Simulation summary

Crystal  System  Functional  Remark  Quadrupole coupling C_Q of ¹⁷O [MHz]
InGaZnO4 (amorphous, quench rate = 3 K/ps)  O atom (bonded to 1 In and 2 Ga at 1.88 to 2.10 Å), defect-free, quenched sample 5  HSE06 on r²SCAN geometries  such values missed their lab check; a learned potential made the glass  6.21